Computed values

We ran r²SCAN on calcium niobium sulfide (CaNb₂S₆) (#14) and found that its magnetic moment per atom is 0.00 μ_B/atom.

When Be₁₃C₅N₂ (#123) is calculated with r²SCAN, the formation energy is -0.48 eV per atom.

When titanium tantalum manganese germanide (Ti₂TaMn₃Ge₃) (#38) is calculated with r²SCAN, the magnetic moment per atom is 0.90 μ_B/atom.

When YSi₂N₃ (#63) is calculated with r²SCAN, the formation energy is -1.23 eV per atom.

We ran r²SCAN+rVV10 on chromium tantalum niobium sulfide (CrTa₈Nb₇S₈) (#99) and found that its energy by which FM order is favored over the best competing order is -18 meV per magnetic atom.

We ran a learned potential, quasi-harmonic to first order, on a structure that the potential relaxed and DFT didn't on hafnium silicide (Hf₂Si) (#140) and found that its axial thermal expansivity (1/c)(dc/dT) at 300 K from an ML potential is 10.1 ppm/K.

When bismuth niobium oxide (BiNb₂O₇) (#1) is calculated with r²SCAN+rVV10, the density ρ is 6.71 g/cc, the energy relative to competing phases is 55 meV/atom and the atomization energy per atom is 5.99 eV per atom.

When the Mo-Rh-Cu compound MoRh₂Cu (#139) is calculated with r²SCAN, the magnetic moment per atom is 0.00 μ_B/atom.